- In-Ga-Zn oxide (amorphous, 2:3:1 metal atomic ratio), H atom (neighbours Ga at 1.55 Å (which has 3 O), In at 2.19 Å (3 O); nearest O at 2.56 and 2.67 Å; H at 2.19 Å) at an O vacancy holding two H (charge 0; as two H on metals; the missing O was bonded to 1 In and 2 Ga; nearest metals In at 1.9 Å, Ga at 2.0 Å, Ga at 2.5 Å, Ga at 3.2 Å and Ga at 3.6 Å): r²SCAN (remark: such values missed their lab check, which had only other elements; a learned potential made the glass; includes a lasting rearrangement of the glass) quadrupole coupling C_Q of ²H 0.083 MHz, field-gradient asymmetry η 0.15